Hf$_2$S$_5$SeTi (space group Cm) by rVV10 => frequency of the lowest Γ-point optical mode (negative values denote imaginary frequencies) -56.47 cm⁻¹
In2Al2NSb3 (space group P-4m2) by PET-OMAD-S (machine-learned potential) => frequency of the lowest Γ-point optical mode (negative values denote imaginary frequencies) 41.77 cm⁻¹
SbTi$_3$ (space group Cmcm) by PBEsol => frequency of the lowest Γ-point optical mode (negative values denote imaginary frequencies) 78.63 cm⁻¹
Cd$_2$Ti (space group P6/mmm) by LDA => frequency of the lowest Γ-point optical mode (negative values denote imaginary frequencies) 47.26 cm⁻¹